DFT results

| formula | space group | functional | calculated TASK band gap indirectness (E_dir − Eg) [eV] |
|---|---|---|---|
| half-Heusler LiCdAs | - | TASK | 0.00 |
| hexagonal Sc₂Al₄C₃O₃ | P-6m2 | TASK | 1.06 |
| CuAu-ordered CuAlSe2 | P-4m2 | TASK | 0.00 |
| AgBS2 | I-42d | TASK | 0.16 |